Calculated properties

| Crystal | Case | Theory | Remark | Shortest bond from adsorbate Cl to surface Ga [Å] | Largest change in Si-Cl bond length on adsorption [Å] | Largest change in Si-C bond length on adsorption [Å] |
|---|---|---|---|---|---|---|
| SiMe3Cl adsorbed on GaN(0001), with H on three in four of the top Ga atoms | coverage 0.95 per nm², intact | r2SCAN+rVV10 | the slab has an unscreened polarization field; at best metastable, as a reacted form is lower in r2SCAN+rVV10; a bond of the surface opens | 2.51 | 0.070 | -0.011 |